Within HSE06, Sr on Hf's site next to W on Hf's site in HfZrO4 (Pc) (polar orthorhombic phase, Hf and Zr in alternate (001) planes, charge -2, spin 1, about C1 symmetry) is found to have a spin population summed over all Hf atoms of 0.02 electrons, a spin population summed over all O atoms of 0.41 electrons, a spin population summed over all Sr atoms of 0.00 electrons, a spin population summed over all W atoms of 1.51 electrons and a spin population summed over all Zr atoms of 0.06 electrons.
Within optB86b-vdW, a GaSe-type In2SSe homobilayer with Se-terminated inner faces and S-terminated outer faces in AbbA BccB stacking, In pairs in the middle of each layer (sites lettered from the bottom, anions in capitals) (remark: not checked against measurements) is found to have a VBM energy with the top-side vacuum level set to zero of -6.146 eV and a CB edge position vs. top vacuum level of -5.013 eV.